Calculated properties

Calculations on a Zr atom (in C12H34N4Zr; bonded to 4 N, and to O of the surface) of reacted Zr(NEtMe)4 (turned into C12H34N4Zr (with H2 from the slab, on O)) on α-cristobalite SiO2(101) with 4.9 single silanols per nm² (coverage 0.61 per nm²) with r2SCAN on r2SCAN+rVV10 geometries (remark: other products may be lower) yield a Bader charge of Zr (ground state) of 2.45 e, a Bader charge of Zr (with the core hole, counting its charge) of 2.40 e and an adsorbate's gain of Bader electrons with the core hole (which overstates the charge transfer) of 0.21.